Calculated properties

r²SCAN gives tetragonal SnO₂ (P42/mnm) with 4.17% of the Sn atoms replaced by W (1.1×10²¹ cm⁻³) (periodic array of neutral dopants, at the undoped r2SCAN lattice, site symmetry mmm) (remark: not checked against measurements) a mean NN distance d_NN of W of 1.992 angstrom, a smallest interatomic separation between W and its nearest neighbors (NN) of 1.965 angstrom, a maximum nearest-neighbour distance of W of 2.005 angstrom, a magnitude of the W off-centring from the lattice site of 0.00 angstrom, a net magnetisation per impurity atom of 1.25 μB and an avg. NN bond length of the replaced host atom (undoped) of 2.064 angstrom.